DFT results

Formula & Symmetry & measured & Functional & Result \\
\hline
MgPd$_3$ intermetallic & I4/mmm & - & BEEF-vdW & density 8.85 g/cm³; states at Fermi level 0.98 per eV per atom \\
LuNi5 & P6/mmm & - & r2SCAN meta-GGA & density 10.04 g/cm³; energy above competing phases -15 meV/atom; cohesive energy 4.90 eV/atom; states at Fermi level 0.72 per eV per atom \\
Tl$_2$GeS$_3$ & P-1 & density = 5.83 g/cm³ (triclinic, directly measured density) & r2SCAN meta-GGA & density 5.75 g/cm³; energy above competing phases -5 meV/atom; cohesive energy 3.33 eV/atom \\
12R-Ba4CeMn3O12 & - & - & r2SCAN meta-GGA & density 6.22 g/cm³; energy above competing phases -9 meV/atom; cohesive energy 5.64 eV/atom \\
cesium cadmium arsenide CsCd$_4$As$_3$ & P4/mmm & - & r2SCAN+rVV10 & density 6.14 g/cm³; energy above competing phases -12 meV/atom; cohesive energy 2.27 eV/atom \\
Sr$_2$Ge$_2$Se$_5$ & P2$_1$/c & density = 4.992 g/cm³ (monoclinic, calculated from lattice parameters) & r2SCAN meta-GGA & density 4.86 g/cm³; energy above competing phases -14 meV/atom; cohesive energy 3.91 eV/atom \\
TiV$_3$ intermetallic & Immm & - & r2SCAN meta-GGA & density 5.61 g/cm³; energy above competing phases 18 meV/atom; cohesive energy 4.67 eV/atom; states at Fermi level 0.99 per eV per atom \\
neodymium aluminum germanide Nd$_2$Al$_3$Ge & Pmm2 & - & r2SCAN+rVV10 & density 5.34 g/cm³; energy above competing phases 17 meV/atom; states at Fermi level 0.33 per eV per atom \\
lithium calcium manganese nitride Li$_3$CaMnN$_3$ & R-3 & - & r2SCAN meta-GGA & density 3.04 g/cm³; energy above competing phases -25 meV/atom; cohesive energy 3.86 eV/atom \\
Cu2HgSnTeSe3 & Cm & - & r2SCAN meta-GGA & density 6.47 g/cm³; energy above competing phases 29 meV/atom; cohesive energy 2.96 eV/atom \\
lutetium copper niobium oxide Lu$_{16}$Cu$_{15}$NbO$_{48}$ & P-1 & - & r2SCAN+U & density 8.77 g/cm³; energy above competing phases 82 meV/atom \\
indium tin selenide In$_4$SnSe$_8$ & R3m & - & r2SCAN+rVV10 & density 5.75 g/cm³; energy above competing phases 12 meV/atom; cohesive energy 3.35 eV/atom \\
manganese hafnium oxide MnHf$_7$O$_{16}$ & P1 & - & r2SCAN0 & density 9.66 g/cm³; energy above competing phases 46 meV/atom \\
Zr$_4$C$_2$O & C2/m & - & r2SCAN meta-GGA & density 6.61 g/cm³; energy above competing phases 55 meV/atom; cohesive energy 7.26 eV/atom; states at Fermi level 0.35 per eV per atom \\
Hf$_7$Pd$_{16}$AgSn$_8$ intermetallic & Fm-3m & - & r2SCAN meta-GGA & density 11.84 g/cm³; energy above competing phases 50 meV/atom; cohesive energy 5.03 eV/atom; states at Fermi level 0.31 per eV per atom \\
SrAlSiN3 & P21 & SrAlSiN3 (orthorhombic, Cmc21): density = 4.145 g/cm³ (calculated from X-ray cell) & r2SCAN meta-GGA & density 4.19 g/cm³; energy above competing phases 5 meV/atom; cohesive energy 5.53 eV/atom \\
CuAu-I-type MnPd & - & - & r2SCAN meta-GGA & density 9.12 g/cm³; energy above competing phases -79 meV/atom; cohesive energy 4.21 eV/atom; states at Fermi level 0.11 per eV per atom \\
hafnium molybdenum nitride HfMoN & P4/nmm & - & r2SCAN meta-GGA & density 12.16 g/cm³; energy above competing phases 35 meV/atom; cohesive energy 6.91 eV/atom; states at Fermi level 0.35 per eV per atom \\
Fe$_6$Ni$_5$Rh intermetallic & Cmmm & - & r2SCAN meta-GGA & density 8.78 g/cm³; energy above competing phases 36 meV/atom; cohesive energy 4.81 eV/atom; states at Fermi level 0.70 per eV per atom \\
YPdAg$_2$ intermetallic & I4/mmm & - & r2SCAN meta-GGA & density 9.05 g/cm³; energy above competing phases 13 meV/atom; cohesive energy 3.97 eV/atom; states at Fermi level 0.32 per eV per atom \\
Pb$_4$GeTe$_5$ & R-3m & - & optB86b-vdW & density 7.79 g/cm³; energy above competing phases 16 meV/atom \\
BaCu$_2$SnSe$_4$ (barium copper tin selenide) & Ama2 & density = 5.555 g/cm³ (orthorhombic, calculated from X-ray cell) & r2SCAN meta-GGA & density 5.43 g/cm³; energy above competing phases -1 meV/atom; cohesive energy 3.78 eV/atom \\
TiAl3-type TaPd$_3$ & - & - & DFT-LDA & density 14.24 g/cm³; energy above competing phases -67 meV/atom; states at Fermi level 0.34 per eV per atom \\
ordered Ge$_{0.25}$Si$_{0.75}$Te & Pm-3m & - & r2SCAN+rVV10 & density 5.64 g/cm³; energy above competing phases 272 meV/atom; cohesive energy 3.37 eV/atom; states at Fermi level 0.12 per eV per atom \\
AlTi15N16 & Im-3m & - & r2SCAN meta-GGA & density 5.34 g/cm³; energy above competing phases 29 meV/atom; cohesive energy 6.60 eV/atom; states at Fermi level 0.34 per eV per atom \\
molybdenum chromium carbide MoCrC & P2$_1$/c & - & r2SCAN meta-GGA & density 7.68 g/cm³; energy above competing phases 66 meV/atom; cohesive energy 5.62 eV/atom; states at Fermi level 0.64 per eV per atom \\
KAgIn intermetallic & Cmcm & - & r2SCAN meta-GGA & density 4.85 g/cm³; energy above competing phases 40 meV/atom; cohesive energy 2.16 eV/atom; states at Fermi level 0.31 per eV per atom \\
platinum titanium silicide Pt$_2$TiSi & Cmcm & - & r2SCAN meta-GGA & density 12.89 g/cm³; energy above competing phases 51 meV/atom; cohesive energy 6.11 eV/atom; states at Fermi level 0.51 per eV per atom \\
HgGa4Sb4Te & Cm & - & r2SCAN+rVV10 & density 6.14 g/cm³; energy above competing phases 15 meV/atom; cohesive energy 2.85 eV/atom \\
erbium copper antimonide ErCuSb$_2$ & P4/nmm & - & r2SCAN+rVV10 & density 8.96 g/cm³; energy above competing phases 5 meV/atom; states at Fermi level 0.28 per eV per atom \\
calcium aluminum germanide Ca$_3$Al$_2$Ge$_3$ & Pnma & - & r2SCAN meta-GGA & density 3.57 g/cm³; energy above competing phases -10 meV/atom; cohesive energy 3.76 eV/atom; states at Fermi level 0.03 per eV per atom \\
MgBeSi$_2$P$_4$ & I-4 & - & r2SCAN meta-GGA & density 2.36 g/cm³; energy above competing phases 52 meV/atom; cohesive energy 3.99 eV/atom \\